SiO$_{2}$ (amorphous), reaction Si-O + H2 → Si-H + H-O of one molecule with one Si-O bond, minimum over the sampled bonds of this type / r²SCAN+rVV10 (remark: barely checked against measurements; a learned potential made the glass; probably about 0.2 eV too low, to judge by coupled cluster on molecules) / saddle-point energy (isolated molecule + pristine glass taken as zero) 1.96 eV
amorphous Si$_{3}$N$_{4}$ with 4.3 NH$_{2}$ and 4.3 NH per 100 Å² of surface, reaction [C2H3O2]* + HfCp(NMe2)3 → NMe2* + [C2H3O2]Hf(C5H5)(NMe2)2 (HfCp(NMe2)3 = (cyclopentadienyl)tris(dimethylamido)hafnium) at a full inhibitor layer of acetic acid (bound by AcOH + NH2* → C2H3O2* + NH3; 4.3 per nm²), less one molecule per cell,, slab cell with a surface area of 1.16 nm² / HSE06-D3(BJ)//r²SCAN+rVV10 (remark: not checked against measurements; from a constrained structure, not a true saddle; its edge-sharing tetrahedra may be unusually reactive; one patch of a glass that a learned potential made; the slab has a lower form) / transition-state level, with the zero of energy at the separated reactants 0.81 eV / transition-state energy relative to the adsorbed state 1.73 eV
Cu(111) (clean surface), reaction RuO4 → RuO3* + O* at a full inhibitor layer of 1,3-dimethylimidazol-2-ylidene (bound by IMe → C5H7N2* + ½ H2; 3.4 per nm²), less one molecule per cell,, slab cell with a surface area of 1.48 nm² / r²SCAN+rVV10 (remark: not checked against measurements; the inhibitors move aside, over an unknown barrier) / transition-state level, with the zero of energy at the separated reactants -3.46 eV / transition-state energy relative to the adsorbed state 0.69 eV / change in transition-state energy on inhibition, inhibited minus uninhibited, most favourable site on each surface -0.65 eV / reaction energy with the products still adsorbed, referenced to the separated reactants -3.76 eV
W(110) (clean surface), reaction SiH(NMe2)3 → Si(NMe2)3* + H* (SiH(NMe2)3 = tris(dimethylamino)silane) at a full inhibitor layer of butanethiol (bound by BuSH → C4H9* + S* + ½ H2; 2.7 per nm²), slab cell with a surface area of 1.48 nm² / r²SCAN+rVV10 (remark: not checked against measurements) / transition-state level, with the zero of energy at the separated reactants 0.91 eV / transition-state energy relative to the adsorbed state 1.78 eV / reaction energy with the products still adsorbed, referenced to the separated reactants -0.67 eV
amorphous Al$_{2}$O$_{3}$ with 7.2 OH per 100 Å² of surface, reaction MoCl5 → MoCl4* + Cl* at a full inhibitor layer of 1-octanethiol (bound by OctSH + OH* → C8H17S* + H2O; 4.5 per nm²), less one molecule per cell,, slab cell with a surface area of 1.11 nm² / HSE06-D3(BJ)//r²SCAN+rVV10 (remark: not checked against measurements; from a constrained structure, not a true saddle; one patch of a glass that a learned potential made; the slab has a lower form) / transition-state level, with the zero of energy at the separated reactants -0.28 eV / transition-state energy relative to the adsorbed state 1.35 eV / change in transition-state energy on inhibition, inhibited minus uninhibited, most favourable site on each surface 1.68 eV
Mo(110) (clean surface), reaction MoCl5 → MoCl4* + Cl* at a full inhibitor layer of isopropanol (bound by iPrOH → C3H7O* + ½ H2; 3.9 per nm²), less one molecule per cell,, slab cell with a surface area of 1.54 nm² / rev-vdW-DF2//r²SCAN+rVV10 (remark: not checked against measurements; an unconfirmed saddle; the inhibitors move aside, over an unknown barrier) / transition-state level, with the zero of energy at the separated reactants -5.73 eV
amorphous SiBCN with 8% H (modelled as Si28B24N54C8H10), reaction B-C + H2O → B-OH + H-C of one molecule with one B-C bond, at one 1.6 Å bond picked as typical, with the attacked B bonded to 2 N and 1 C, and the leaving C to 4 B at angles of 108°, 118° and 119° to the bond / rev-vdW-DF2 on r²SCAN+rVV10 geometries (remark: barely checked against measurements; the glass is a bond-switching model; this glass's gap and easiest reactions may be those of defects; probably about 0.2 eV too low, to judge by coupled cluster on molecules) / saddle-point energy (isolated molecule + pristine glass taken as zero) 1.26 eV / transition-state energy above the molecule's lowest state beside the bond 1.73 eV
bare TiN(100), reaction [C4H12NSi]* + Hf(NMe2)4 → NMe2* + [C4H12NSi]Hf(NMe2)3* (Hf(NMe2)4 = tetrakis(dimethylamido)hafnium) at a full inhibitor layer of bis(dimethylamino)dimethylsilane (bound by SiMe2(NMe2)2 → SiC4H12N* + C2H6N*; 1.1 per nm²), less one molecule per cell,, 1.78 nm² cell / r²SCAN+rVV10 (remark: not checked against measurements; from a constrained structure, not a true saddle; its electronic state is in doubt) / transition-state level, with the zero of energy at the separated reactants 2.02 eV / transition-state energy relative to the adsorbed state 5.09 eV
Ru(0001) (clean surface), reaction Ru(tmm)(CO)3 → Ru(tmm)(CO)2* + CO* (Ru(tmm)(CO)3 = tricarbonyl(trimethylenemethane)ruthenium) at a full inhibitor layer of HCOOH (bound by HCOOH → CHO2* + ½ H2; 7.6 per nm²), slab cell with a surface area of 1.57 nm² / r²SCAN+rVV10 (remark: not checked against measurements; the inhibitors move aside, over an unknown barrier) / transition-state level, with the zero of energy at the separated reactants 1.70 eV / transition-state energy relative to the adsorbed state 2.31 eV / change in transition-state energy on inhibition, inhibited minus uninhibited, most favourable site on each surface 5.64 eV / reaction energy with the products still adsorbed, referenced to the separated reactants -0.05 eV
hydroxylated monoclinic ZrO$_{2}$ ($\bar{1}$11) surface with a bridging OH density of 4.5 nm⁻², reaction SiMe3(NMe2) → SiMe3* + NMe2* (SiMe3(NMe2) = (dimethylamino)trimethylsilane), slab cell with a surface area of 1.33 nm² / r²SCAN+rVV10 (remark: this method missed its lab check on barriers; the saddle may be that of another motion) / transition-state level, with the zero of energy at the separated reactants 0.15 eV
clean InN(0001) with a 2×2 In-adatom reconstruction, reaction H2(g) → H* + H* (dissociative adsorption; H goes to the In adatom and H to the In rest atom) at an adatom and the nearest rest atom (bare In and bare In), lateral cell area of 1.30 nm² / rev-vdW-DF2//r²SCAN+rVV10 (remark: r2SCAN+rVV10 missed its lab check on barriers; its electronic state is in doubt; the path was followed in a higher electronic state) / ΔE‡ measured from the infinitely separated reactants 0.53 eV
Pt(111) (clean surface), reaction Ru(tmm)(CO)3 → Ru(tmm)(CO)2* + CO* (Ru(tmm)(CO)3 = tricarbonyl(trimethylenemethane)ruthenium) at a full inhibitor layer of trimethoxy(propyl)silane (bound by Si(nPr)(OMe)3 → SiC6H15O3* + ½ H2; 1.8 per nm²), less one molecule per cell,, slab cell with a surface area of 1.67 nm² / rev-vdW-DF2//r²SCAN+rVV10 (remark: not checked against measurements) / transition-state level, with the zero of energy at the separated reactants -2.81 eV / transition-state energy relative to the adsorbed state 0.33 eV / change in transition-state energy on inhibition, inhibited minus uninhibited, most favourable site on each surface 0.18 eV / reaction energy with the products still adsorbed, referenced to the separated reactants -3.06 eV
amorphous Ta2O5 with 4.7 OH per nm², reaction O-H* + Hf(MeCp)2Me(OMe) → O-Hf(MeCp)2(OMe)* + CH4 (Hf(MeCp)2Me(OMe) = methoxo(methyl)bis(methylcyclopentadienyl)hafnium), 1.27 nm² cell / HSE06-D3(BJ)//r²SCAN+rVV10 (remark: r2SCAN+rVV10 missed its lab check on barriers; one patch of a glass that a learned potential made; the slab has a lower form) / transition-state level, with the zero of energy at the separated reactants -1.43 eV
amorphous HfO$_{2}$ with 6.7 OH per 100 Å² of surface, reaction HfCl4 → HfCl3* + Cl* at a full inhibitor layer of benzenethiol (bound by PhSH + OH* → C6H5S* + H2O; 4.2 per nm²), slab cell with a surface area of 1.19 nm² / optB88-vdW//r²SCAN+rVV10 (remark: not checked against measurements; one patch of a glass that a learned potential made) / transition-state level, with the zero of energy at the separated reactants 0.37 eV / transition-state energy relative to the adsorbed state 0.92 eV / change in transition-state energy on inhibition, inhibited minus uninhibited, most favourable site on each surface 2.37 eV / reaction energy with the products still adsorbed, referenced to the separated reactants 0.08 eV
a-SiC:H with 42 at.% H (modeled as Si40C44H60), reaction Si-Si + H2O → Si-OH + H-Si of one molecule with one Si-Si bond, at one 2.41 Å bond picked as typical, with the attacked Si bonded to 3 C and 1 Si, and the leaving Si to 3 C and 1 Si at angles of 100°, 104° and 118° to the bond / rev-vdW-DF2 on r²SCAN+rVV10 geometries (remark: barely checked against measurements; the glass is a bond-switching model; probably about 0.2 eV too low, to judge by coupled cluster on molecules; the highest of 2 saddles) / saddle-point energy (isolated molecule + pristine glass taken as zero) 2.49 eV / transition-state energy above the molecule's lowest state beside the bond 2.42 eV
amorphous carbon-doped silicon oxide (SiCOH) with a methyl/Si molar ratio of one third (represented by Si$_{30}$C$_{10}$O$_{55}$H$_{30}$), reaction Si-CH3 + HCl → Si-Cl + CH4 of one molecule with one Si-CH3 bond, one typical bond, r = 1.83 Å, θ(Si–C–X) = 110°/110°/112°, nearest neighbors of attacked Si: 3 O and 1 C, of leaving C: 3 H and 1 Si / r²SCAN on r²SCAN+rVV10 geometries (remark: barely checked against measurements; the glass is a bond-switching model; probably about 0.2 eV too low, to judge by coupled cluster on molecules) / saddle-point energy (isolated molecule + pristine glass taken as zero) 1.97 eV / transition-state energy above the molecule's lowest state beside the bond 1.83 eV
SiOCN glass (H atomic fraction 11%, model stoichiometry Si$_{40}$O$_{40}$N$_{18}$C$_{10}$H$_{14}$), reaction Si-C + HF → Si-F + H-C of one molecule with one Si-C bond, on average for 3 bonds taken as representative / r²SCAN+rVV10 (remark: barely checked against measurements; the glass is a bond-switching model; probably about 0.2 eV too low, to judge by coupled cluster on molecules) / saddle-point energy (isolated molecule + pristine glass taken as zero) 1.43 eV / transition-state energy above the molecule's lowest state beside the bond 1.48 eV
amorphous WO$_{3}$, OH coverage 4.1 nm⁻² (native WOx model), reaction [C2H3O2]* + Ru(EtCp)2 → EtCp* + [C2H3O2]Ru(EtCp) (Ru(EtCp)2 = bis(ethylcyclopentadienyl)ruthenium) at a full inhibitor layer of acetic acid (bound by AcOH + OH* → C2H3O2* + H2O; 3.4 per nm²), slab cell with a surface area of 1.46 nm² / HSE06-D3(BJ)//r²SCAN+rVV10 (remark: not checked against measurements; from a constrained structure, not a true saddle; its electronic state is in doubt; one patch of a glass that a learned potential made) / transition-state level, with the zero of energy at the separated reactants 2.53 eV / transition-state energy relative to the adsorbed state 3.46 eV